According to GGA-PBE, Nb4TaC2N3 (No. 6) has a N(E) within ~0.4 eV of E_F of 0.459 states/eV per atom and a mixing enthalpy with respect to Amm2 Nb4TaN5 and Amm2 Nb4TaC5 of -33.20 meV per atom.
At the GGA-PBE level, Pd-site Au in palladium(II) selenide (No. 164) (substitution level 1/18) shows a N(E) within ~0.4 eV of E_F of 0.563 states/eV per atom.
According to LDA, rock-salt niobium carbide has a N(E) within ~0.4 eV of E_F of 0.374 states/eV per atom.
According to r²SCAN, Sn-site Ga in AgSn2 (No. 225) (substitution level 1/16) (remark: doubtful) has a N(E) within ~0.4 eV of E_F of 0.460 states/eV per atom.
At the GGA-PBE level, orthorhombic TiNiSi shows a N(E) within ~0.4 eV of E_F of 0.527 states/eV per atom.
At the AM05 level, barium iron tantalate (No. 123) (remark: doubtful: the average over energy may be far from the value at the Fermi level itself, and can even change the other way) shows a N(E) within ~0.4 eV of E_F of 0.186 states/eV per atom and a spin polarization near E_F of -47.42 %.
At the GGA-PBEsol level, Ag4BC3 (No. 187) shows a N(E) within ~0.4 eV of E_F of 0.248 states/eV per atom.
According to GGA-PBEsol, a neutral C vacancy (site 1 of 3) in Ti8C5 (No. 166) (supercell size: 26 atoms) has a N(E) within ~0.4 eV of E_F of 0.612 states/eV per atom.
At the LDA level, HfTi2Nb3N6 (No. 25) shows a N(E) within ~0.4 eV of E_F of 0.412 states/eV per atom.
At the GGA-PBEsol level, Cs2TiPS (No. 10) shows a N(E) within ~0.4 eV of E_F of 0.681 states/eV per atom, a spin polarization near E_F of 48.41 % and a maximum atom-resolved spin moment of 1.359 Bohr magnetons.
At the SCAN level, CdBe4Au3 (No. 146) shows a N(E) within ~0.4 eV of E_F of 0.180 states/eV per atom.
At the LDA level, SnGeSi (No. 156) shows a N(E) within ~0.4 eV of E_F of 0.054 states/eV per atom.
According to rev-vdW-DF2, orthorhombic ruthenium diboride has a N(E) within ~0.4 eV of E_F of 0.254 states/eV per atom.
At the GGA-PBE level, O substituting for C in Nb2CSn MAX phase (P63/mmc) (12.5% O) shows a N(E) within ~0.4 eV of E_F of 0.506 states/eV per atom.
According to GGA-PBE, a neutral Ta vacancy in tantalum digermanide (No. 153) (supercell size: 27 atoms) has a N(E) within ~0.4 eV of E_F of 0.347 states/eV per atom.
At the revPBE level, Cu substituting for Ni in IrNiAs (P4/nmm) (12.5% Cu) (remark: doubtful: the average over energy may be far from the value at the Fermi level itself, and can even change the other way) shows a N(E) within ~0.4 eV of E_F of 0.276 states/eV per atom.
At the r²SCAN+SOC level, Ni3Sn3Bi (No. 8) shows a N(E) within ~0.4 eV of E_F of 0.433 states/eV per atom.
At the GGA-PBE level, Sn-site Sb (next to 3 Si and 1 Sn) in SiSn (No. 156) (substitution level 1/12) shows a N(E) within ~0.4 eV of E_F of 0.238 states/eV per atom.
At the LDA level, ZnIn2 (I4/mcm) shows a N(E) within ~0.4 eV of E_F of 0.399 states/eV per atom.
According to r²SCAN, Hf2MoSiC4 (No. 156) has a N(E) within ~0.4 eV of E_F of 0.487 states/eV per atom.
At the GGA-PBEsol level, Ge-site As (site 1 of 12) in Ge3C (No. 8) (substitution level 1/36) (remark: doubtful: it relaxed to a cell whose proportions differ from the given one's by over 8%) shows a N(E) within ~0.4 eV of E_F of 0.163 states/eV per atom.
According to GGA-PBEsol, Se-site Br in Cd2SSe (No. 166) (25% Br doping) (remark: doubtful) has a N(E) within ~0.4 eV of E_F of 0.095 states/eV per atom.
At the GGA-PBE level, Al2Cd (No. 139) shows a N(E) within ~0.4 eV of E_F of 0.413 states/eV per atom.
According to r²SCAN, Sn-site Zn in Cu3Sn (No. 194) (substitution level 1/6) has a N(E) within ~0.4 eV of E_F of 0.273 states/eV per atom.